crystal  system  method  remark  result
reaction Ru(C2H5)Cp(CO)2* + O* → Ru(C2H4)Cp(CO)2* + OH* on Ru(0001) precovered with 7.5 O per nm²  1.59 nm² surface supercell  rev-vdW-DF2  this method missed its lab check on clean surfaces' barriers; an adsorbed state may be short-lived  activation barrier from the separately adsorbed reactants 1.94 eV
step HI* + O* → OH* + I* on Mo(110) with a preadsorbed O coverage of 10.7 nm⁻²  1.12 nm² surface supercell  rev-vdW-DF2  this method missed its lab check on clean surfaces' barriers; the layer has a lower arrangement that the search missed  activation barrier from the separately adsorbed reactants 0.70 eV; reverse activation barrier from the separately adsorbed products 1.94 eV; energy of the transition state less that on the clean surface, both relative to the gas 1.14 eV
reaction Rh(acac)(cod)* + O* → Rh(cyclo[CH2CH2CHCHCH2CHCHCH])(acac)* + OH* on Rh(211)  acac: acetylacetonate, cod: 1,5-cyclooctadiene  rev-vdW-DF2  this method missed its lab check; the barrier may be far too high, as the path may not begin at the reactant's lowest pose  activation barrier from the separately adsorbed reactants 1.58 eV
elementary step H$_2$O* + F* → HF* + OH* on Ir(100)  -  r²SCAN+rVV10//rev-vdW-DF2  the same calculation in rev-vdW-DF2 missed its lab check; a lower minimum lies just before the saddle; the top lies below the separated reactants or products  activation barrier from the separately adsorbed reactants -0.12 eV